Calculated properties

ZrTiV₂N₄ (R3̄m) | HSE06 | mean density of states in a window of roughly ±0.4 eV centred on EF 0.461 states/eV per atom
RuNi4Al5 (C2/m), (110) surface, 7.7 Å film | PBEsol | computed VBM–CBM gap 0.00 eV
CoNi2Ir (P4/mmm) | vdW-DF2 | computed VBM–CBM gap 0.00 eV
ZrTa₈Nb₂, slab model of the (001) surface, thickness: approx. 7 Å, indexing: ordered cell, substitution: W for outermost Ta | HISS | computed VBM–CBM gap 0.00 eV